crystal & space group & functional & remark & enthalpy of formation [eV/atom] \\
\hline
Ta$_3$CSe$_3$ & R-3, No. 148 & PET-MAD-S 1.6 (machine-learned potential) & doubtful: it includes the strain energy of another functional's geometry & -0.81 \\